* N on O's site near the interface of amorphous Al2O3 on amorphous InGaZn4O7, 2.2 Å into the amorphous InGaZn4O7 from interface 1, at a site bonded to 4 Zn: HISS (remark: one site in one model; a metastable level in HSE06; the glass itself may hold the carrier; includes a wider rearrangement of the stack; not converged with the cell's size; the same calculation in HSE06 missed its lab check) E(+2/+1) − EV, with EV of amorphous InGaZn4O7 2.55 eV